Computed values

Mg2Cd5Te7 (Imm2)
functional: PET-OMat-S (machine-learned potential)
bulk modulus: 35 GPa

AgAlPdZr (I-4m2, tetragonal), cell parameters taken from ZrRhPdAl
functional: HSE
density of states within about 0.2 eV of the Fermi level: 0.314 states/eV per atom
mean Fermi velocity: 4.490 10⁵ m/s

Na6S2Se (I4/mmm, tetragonal)
functional: OFR2
remark: doubtful
hole mass (harmonic mean over directions): 1.052 m_e

GdCoGe3 (Fmm2)
functional: GGA-PBEsol
lattice constant a: 5.964 Å
lattice constant b: 5.967 Å
lattice constant c: 9.700 Å
density: 8.352 g/cm³
mean distance to the nearest neighbour: 2.421 Å
mean distance from Ge to its nearest neighbour: 2.275 Å